Simulation summary

Crystal, Case, Theory, Remark, Result
α-cristobalite SiO2(101) with 4.9 single silanols per nm², "C atom (in C6H15HfN2; bonded to 3 H and N; one of 2 alike) of the adsorbed product of the step O-Hf(NEtMe)3* → O-Hf(NEtMe)(NMeCHMe)* + HNEtMe (earlier: Hf(NEtMe)4 binds at O-H and loses NEtMe as HNEtMe), coverage 0.61 per nm²", HSE06 ΔSCF on r²SCAN+rVV10 geometries, not checked against measurements; the product may have lower forms, C 1s BE shift with respect to C attached to 3 H and one N in gas-phase tetrakis(ethylmethylamino)hafnium -0.24 eV
(-111)-oriented monoclinic HfO2 after surface hydroxylation (2.3 × 10¹⁴ terminal and 2.3 × 10¹⁴ bridging OH groups/cm²), "C atom (bonded to 2 H, C and Si) of intact adsorbed Si(nPr)(OMe)3, at a coverage of 0.76/nm²", HSE06 ΔSCF on r²SCAN+rVV10 geometries, not checked against measurements, "core-level C 1s binding-energy shift (relative to C bonded to 2 H, C and Si in gaseous Si(nPr)(OMe)3) -0.89 eV"
Mo(110) slab with a p(2×1) array of O adatoms in threefold-coordinated hollows (½ monolayer), "C atom (in C4H10Al; bonded to 2 H, C and Al; one of 2 alike) of reacted AlEt3 (split into C4H10Al (on O) and C2H5 (on Mo)), at a coverage of 0.89/nm²", r²SCAN ΔSCF on r²SCAN+rVV10 geometries, not checked against measurements; other products may be lower, "core-level C 1s binding-energy shift (relative to C bonded to 2 H, C and Al in gaseous AlEt3, after adding the adsorbate-free surface's work function) -1.11 eV; initial-state part of the C 1s shift (relative to C bonded to 2 H, C and Al in gaseous AlEt3, after adding the adsorbate-free surface's work function) 0.69 eV; final-state (screening) part of the C 1s shift (relative to C bonded to 2 H, C and Al in gaseous AlEt3, after adding the adsorbate-free surface's work function) -1.80 eV"
hydroxylated α-Al2O3(0001) (15.3 bridging OH/nm²), "C atom (in CH3AlCl; bonded to 3 H and Al) of the adsorbed product of the step O-H* + AlMe2Cl → O-AlMeCl* + CH4, at a coverage of 0.73/nm²", PBEsol ΔSCF on r²SCAN+rVV10 geometries, not checked against measurements; the product may have lower forms, C 1s core-level shift (CLS) referenced to C coordinated by 3 H and Al in the free AlMe2Cl molecule -2.66 eV